Calculated properties

formula; space group; system; method; remark; result
ordered Sb2Se0.5Te2.5; #1; biaxial ε∥ = +1%, (010) plane; DFT-LDA; -; "total energy per atom referenced to zero strain 1.175 meV per atom; mean in-plane stress σ∥ (positive = tensile) 0.610 GPa"
Li2BaTa2O7; I4/mmm; -0.75% uniaxial strain along [110]; DFT (r2SCAN); -; "total energy per atom referenced to zero strain 0.609 meV per atom; applied uniaxial stress (σ > 0 for tension) -2.019 GPa"
SiO2; Fd-3m; +3.6% uniaxial strain along [001], other dimensions held; DFT (r2SCAN); -; "total energy per atom referenced to zero strain 12.64 meV per atom; applied uniaxial stress (σ > 0 for tension) 6.976 GPa"
GaAl2As3; #119; biaxial ε∥ = -2%, (001) plane; GFN1-xTB (tight binding); -; "total energy per atom referenced to zero strain 4.724 meV per atom; mean in-plane stress σ∥ (positive = tensile) -1.738 GPa"
rocksalt TiC; -; biaxial ε∥ = +3%, (111) plane; PET-OMat-S (machine-learned potential); -; "total energy per atom referenced to zero strain 26.52 meV per atom; mean in-plane stress σ∥ (positive = tensile) 13.78 GPa"
K3ZnH5; I4/mcm; +1.5% biaxial strain in the (001) plane; PET-MAD-S 1.6 (machine-learned potential); -; "total energy per atom referenced to zero strain 0.800 meV per atom; mean in-plane stress σ∥ (positive = tensile) 0.486 GPa"
ordered Ga0.5Al0.5N; #156; biaxial ε∥ = +4.5%, (0001) plane; PBE+D3(BJ); doubtful: it includes the strain energy of another functional's geometry; total energy per atom referenced to zero strain 49.94 meV per atom
CdMgSn2O6; R3; +2.4% biaxial strain in the (11-20) plane, other dimensions held; hybrid DFT (HSE06); doubtful: it includes the strain energy of another functional's geometry; total energy per atom referenced to zero strain 32.68 meV per atom
ScTaO4; #30; uniaxial strain ε = -1.6% along [001]; MACE-MPA-0 (machine-learned potential); -; "total energy per atom referenced to zero strain 1.542 meV per atom; applied uniaxial stress (σ > 0 for tension) -2.602 GPa"
SiSn; Imm2; -1.2% biaxial strain in the (001) plane; PW91; -; "total energy per atom referenced to zero strain 2.521 meV per atom; mean in-plane stress σ∥ (positive = tensile) -1.216 GPa"
Li4InVO6; #8; +1% (001) biaxial strain, out-of-plane dimension fixed; DFT (PBE); -; "total energy per atom referenced to zero strain 0.918 meV per atom; mean in-plane stress σ∥ (positive = tensile) 1.183 GPa"
K2MgH4; #139; biaxial ε∥ = +2.4%, (001) plane; SevenNet-0 (machine-learned potential); -; "total energy per atom referenced to zero strain 3.225 meV per atom; mean in-plane stress σ∥ (positive = tensile) 1.272 GPa"
Co3NiSiGe; #6; biaxial ε∥ = +4.5%, (010) plane; PET-OMat-S (machine-learned potential); -; "total energy per atom referenced to zero strain 33.23 meV per atom; mean in-plane stress σ∥ (positive = tensile) 9.631 GPa"
Ba2Zr6BCl17; #87; +2.4% (110) biaxial strain, out-of-plane dimension fixed; DFT (PBEsol); -; "total energy per atom referenced to zero strain 3.342 meV per atom; mean in-plane stress σ∥ (positive = tensile) 1.211 GPa"
CePd2Ga2; #129; biaxial ε∥ = -1.5%, (110) plane; PET-OMat-S (machine-learned potential); -; "total energy per atom referenced to zero strain 0.410 meV per atom; mean in-plane stress σ∥ (positive = tensile) -0.240 GPa"
anti-CdI2-type Ag2O; -; biaxial ε∥ = +1.5%, (0001) plane; PET-MAD-S 1.6 (machine-learned potential); -; "total energy per atom referenced to zero strain 1.637 meV per atom; mean in-plane stress σ∥ (positive = tensile) 1.197 GPa"